gallium dopant replacing silicon at film site 1, next to 2 Ti and 4 Si atoms, in sample 6 of an amorphous Ti0.50Si0.50 contact to silicon
functional: r²SCAN (VASP, unrelaxed)
E_seg (bulk → site): -0.81 eV
change in n-type Schottky barrier height: 0.157 eV

sample 3 of the Si0.5Ge0.5/amorphous Ti0.50(Si,Ge)0.50 junction with P in place of Si at site 1 of plane 2 (coordination shell: 4 Si)
functional: r²SCAN (our DFT code, on VASP's structure, k points: 4)
E_seg (bulk → site): -0.98 eV
change in n-type Schottky barrier height: -0.188 eV

silicon contacted by amorphous Ti0.50Si0.50 (wide sample 4) with the Si atom at site 6 of plane 1 (first neighbours: 4 Ti, 3 Si) replaced by P
functional: r²SCAN (VASP, relaxed)
E_seg (bulk → site): -0.82 eV
change in n-type Schottky barrier height: 0.008 eV
volume change on adding the dopant: 0.725 Å^3

Sb for Si in plane 2 (site 4, with 1 Ti and 4 Si as neighbours) at a contact of amorphous Ti0.50Si0.50 on Si, sample 15
functional: HSE06 + SOC
E_seg (bulk → site): -0.7 eV
change in n-type Schottky barrier height: -0.290 eV